Ti2NiIr in Fm-3m by r2SCAN (remark: elastically unstable) → mass density 10.1 g/cc
hafnium tritelluride in Cmcm by HSE06 → calculated bandgap energy 0.0 eV
NbMoRu in P4/nmm by r2SCAN → calculated bandgap energy 0.0 eV
Mg8Ni2Ir in C2/m, 193Ir Mössbauer spectrum by r2SCAN → δ_IS (Ir, rel. to Ir metal) 0.40 mm/s